Simulation summary

Formula, Space group, Functional, Remark, Result
ScLiAlSn, "Pmmm, No. 47", SevenNet-l3i5 (machine-learned potential), doubtful: it relaxed to a cell whose proportions differ from the given one's by over 8%, volume 19.6 Å³/atom
V2ZrCo3, "P4/mmm, No. 123", PBEsol+SOC, -, magnetic moment 0.24 μB/atom
Ge2ZnO3, "P21/m, No. 11", DFT-LDA, -, hole mass (harmonic mean over directions) 1.058 m_e
Ti7CoCu8, "Pmm2, No. 25", MACE-MPA-0 (machine-learned potential), -, bulk modulus 137 GPa